Simulation summary

orthorhombic Cs2ZnClI3 [Immm] by PET-OMat-S (machine-learned potential) → softest optical mode frequency at q = 0 (negative if unstable) -131.6 cm⁻¹
cubic Ti3GaC [Pm-3m] by HSEsol+SOC → softest optical mode frequency at q = 0 (negative if unstable) 172.0 cm⁻¹
hcp Ni [P63/mmc] by DFT (PBEsol) → softest optical mode frequency at q = 0 (negative if unstable) 142.3 cm⁻¹
Cu3Te6BrCl2 [P1] by PET-OMat-S (machine-learned potential) → softest optical mode frequency at q = 0 (negative if unstable) 39.86 cm⁻¹
tetragonal Y3Ru2Au [P4/mmm] by PET-OMat-S (machine-learned potential) → softest optical mode frequency at q = 0 (negative if unstable) 52.34 cm⁻¹
LiNbO3-type MgTiO3 by rigid-ion Morse (force field) → softest optical mode frequency at q = 0 (negative if unstable) 210.5 cm⁻¹
trigonal CdPbTeO6 [P312] by PET-OMat-S (machine-learned potential) → softest optical mode frequency at q = 0 (negative if unstable) 61.31 cm⁻¹
trigonal Mg3Cd3Se5Te [P3m1] by PET-OMat-S (machine-learned potential) → softest optical mode frequency at q = 0 (negative if unstable) 10.31 cm⁻¹
monoclinic Hf2OsSi2 [C2/m] by PET-OMat-S (machine-learned potential) → softest optical mode frequency at q = 0 (negative if unstable) 89.29 cm⁻¹
rhombohedral PbAl2ZrO6 [R32] by SevenNet-l3i5+D3(BJ) (machine-learned potential) → softest optical mode frequency at q = 0 (negative if unstable) -230.4 cm⁻¹
CO2 phase III by rVV10 → softest optical mode frequency at q = 0 (negative if unstable) 59.76 cm⁻¹
PtBiS [P213] by PET-MAD-S 1.6 (machine-learned potential) → softest optical mode frequency at q = 0 (negative if unstable) 52.16 cm⁻¹
cubic CoPt7 [Fm-3m] by DFT (LDA) → softest optical mode frequency at q = 0 (negative if unstable) 77.55 cm⁻¹
orthorhombic Mg4PtRh [Cmmm] by PET-OMat-S (machine-learned potential) → softest optical mode frequency at q = 0 (negative if unstable) 105.3 cm⁻¹
triclinic C32H30O8S2 [P-1], P = 0.5 GPa by r²SCAN+D3(BJ) → softest optical mode frequency at q = 0 (negative if unstable) 36.77 cm⁻¹
monoclinic SnGe4S2Te3 [Cm] by SevenNet-l3i5 (machine-learned potential) → softest optical mode frequency at q = 0 (negative if unstable) 36.80 cm⁻¹
tetragonal Nb2Au [I4/mcm] by SevenNet-l3i5 (machine-learned potential) → softest optical mode frequency at q = 0 (negative if unstable) -77.99 cm⁻¹
rhombohedral Sc4AgCu2Zn [R-3m] by PET-MAD-S 1.6 (machine-learned potential) → softest optical mode frequency at q = 0 (negative if unstable) 76.81 cm⁻¹
triclinic CH7F5N6O2S [P-1], P = 3 GPa by r²SCAN+D3(BJ) → softest optical mode frequency at q = 0 (negative if unstable) 53.30 cm⁻¹
Li2CdTl [F-43m] by DFT (LDA) → softest optical mode frequency at q = 0 (negative if unstable) 115.3 cm⁻¹
tetragonal Fe14MnCo [I4/mmm] by MACE-MPA-0 (machine-learned potential) → softest optical mode frequency at q = 0 (negative if unstable) 154.3 cm⁻¹
rhombohedral MnIr2Ga4 [R-3m] by DFT (PBEsol) → softest optical mode frequency at q = 0 (negative if unstable) 61.79 cm⁻¹
monoclinic C2H3AuClN [P2_1/m], P = 2 GPa by rVV10 → softest optical mode frequency at q = 0 (negative if unstable) 27.93 cm⁻¹
hexagonal YPd2Al3 [P6/mmm] by PET-OMat-S (machine-learned potential) → softest optical mode frequency at q = 0 (negative if unstable) 97.96 cm⁻¹